Simulation summary

Compound; Symmetry; Case; Theory; Remark; Result
product complex of the gas-phase ligand exchange PtH(CH3)(cod) + AlH3 → PtH2(cod) + AlH2(CH3); -; "singlet; cod: 1,5-cyclooctadiene"; ωB97X-D3(BJ); -; "platinum–carbon distance for the bond that the reaction cleaves 3.83 angstrom; Mayer bond index of the Pt-C bond that the reaction cleaves 0.00; aluminum–hydrogen distance for the bond that the reaction cleaves 1.82 angstrom; Mayer bond index of the Al-H bond that the reaction cleaves 0.40; r(Pt–H) for the bond made in the reaction 1.75 angstrom; MBO of the Pt–H bond that forms in the reaction 0.49"
reaction MoO2(acac)2* → MoO2(acac)* + acac* on Mo(110) precovered with 9.1 NH per nm²; -; 1.75 nm² cell, acac: acetylacetonate; harmonic transition-state theory on rev-vdW-DF2; "this method missed its lab check on clean surfaces' barriers; the layer rearranges into a higher form than its reference, and a lower one may exist; the layer has a lower arrangement that the search missed; the barrier may be too high, as the path starts above the reactants' lowest state; only an estimate, as no saddle converged; may be too fast, as any rise to the separated fragments isn't counted"; "log10 of the forward rate coefficient in s⁻¹ at 200 °C -10.8; log10 of the forward rate coefficient in s⁻¹ at 300 °C -6.5; log10 of the forward rate coefficient in s⁻¹ at 400 °C -3.4"
Rh(acac)3* ⟶ Rh(acac)2* + acac* over Rh(211) at a precoverage of 5.6 NH nm⁻²; -; 1.78 nm² cell, acac: acetylacetonate; optB88-vdW//rev-vdW-DF2; "the same calculation in rev-vdW-DF2 missed its lab check on clean surfaces' barriers; DFT didn't follow the whole path; it binds differently on the clean surface; the clean surface's value is doubtful"; change in transition-state energy from the clean surface, with both energies relative to the gas 1.50 eV
amorphous In-Ga oxide (In:Ga = 2:1); -; "O atom (bonded to 3 In; 2.69 Å from the defect) at an O vacancy holding one H (charge -1; as H on metal; the missing O was bonded to 2 In and 2 Ga; nearest metals In at 1.9 Å, Ga at 2.1 Å, In at 2.2 Å, Ga at 2.3 Å and Ga at 3.4 Å)"; r2SCAN meta-GGA; "such values missed their lab check; a learned potential made the glass; it may ionize in a larger cell; metals trap two of the electrons, and in HSE06 such forms are almost never as stable as charge +1; includes a lasting rearrangement of the glass"; "¹⁷O QCC (C_Q) 5.39 MHz; η (EFG) 0.15"
Ga3AlP4; P-43m; Rh on Al's site, an ordered alloy; r2SCAN meta-GGA; -; "minimum Rh–P interatomic distance in charge state +2 2.28 angstrom; magnitude of the Rh displacement from its lattice site for defect charge +2 0.02 angstrom; minimum Rh–P interatomic distance in charge state +1 2.29 angstrom; magnitude of the Rh displacement from its lattice site for defect charge +1 0.09 angstrom"
layered hexagonal (held flat) AlN with Zn on 16.7% of the cation sites and Ti on 16.7% of the cation sites; -; clamped to the wurtzite phase's (0001) plane at -2% biaxial strain, one quasi-random Al32Zn8Ti8N48 cell; r2SCAN meta-GGA; not checked against measurements; ΔE vs. wurtzite film 482.9 meV per formula unit
amorphous In-Zn oxide (In:Zn = 1:1); -; O atom (bonded to 2 In and 2 Zn at 1.94 to 2.17 Å), defect-free, quenched sample 6; LAK on r²SCAN geometries; "such values missed their lab check; a learned potential made the glass"; ¹⁷O QCC (C_Q) 2.91 MHz
an O vacancy holding one H in amorphous In-Sn-Zn oxide (In:Sn:Zn = 3:1:2); -; 12 sampled sites that can trap electrons, Fermi level at the conduction band minimum; HSE06 hybrid DFT; "a learned potential made the glass; not checked against measurements"; fraction of sites for which q = +1 is the stable charge state 100 %
antiferrodistortive strontium titanium oxide; -; Rh_Ti center, charge 0, spin 1/2, about C1 symmetry, nucleus: O with 1 Ti at 1.95 Å, 1 Rh at 1.96 Å and 3 Sr at 2.68 to 2.76 Å, 1.96 Å from the atom with the most spin, mean of 2 alike; HSE06 hybrid DFT; some of the distortion may be the host's own; "¹⁷O isotropic hyperfine coupling constant -3.83 MHz; A_dip(¹⁷O) (A∥ = A_iso + 2A_dip) -10.8 MHz; ¹⁷O quadrupolar coupling constant C_Q -4.94 MHz; quadrupole asymmetry parameter 0.37; site spin magnetisation (Voronoi-cell integration) 0.063 electrons; local s-channel spin population (PAW-sphere projection) 0.001 electrons"
Hf0.5Zr0.5O2 with the monoclinic P21/c structure and dual cation substitution by Ga (6.25%) and P (6.25%); -; zero stress, one Hf14Zr14Ga2P2O64 special quasirandom structure (SQS); r2SCAN meta-GGA; -; "ε_r^S (static, mean) 20.2; lowest eigenvalue of the clamped static dielectric tensor 16.4; intermediate principal static κ at fixed strain 20.8; ε_max^S (static, largest principal value) 23.3"
silicon-rich a-SiN:H ([H] = 13 at.%, cell composition Si52N56H16); -; reaction Si-H + HBr → Si-Br + H2 of one molecule with one Si-H bond, for the bond with the lowest-lying transition state identified; rev-vdW-DF2 on r²SCAN+rVV10 geometries; "barely checked against measurements; the glass is a bond-switching model; probably about 0.2 eV too low, to judge by coupled cluster on molecules; the molecule may have easier ways to react"; reaction barrier measured from the molecule's most stable state beside the bond 0.17 eV
reaction Co(iPr-amd)2(g) + CH3CH2OH(g) → Co(s) + 2 HiPr-amd(g) + CH3CHO(g); -; HiPr-amd: N,N'-diisopropylacetamidine, iPr-amd: N,N'-diisopropylacetamidinate; optB88-vdW//rev-vdW-DF2; this method missed its lab check, putting depositions too far uphill; "electronic energy change of the reaction, ΔE -0.79 eV; ΔG at 200 °C with each gas at 1 bar -1.84 eV; ΔG at 300 °C with each gas at 1 bar -2.04 eV; ΔG at 400 °C with each gas at 1 bar -2.24 eV"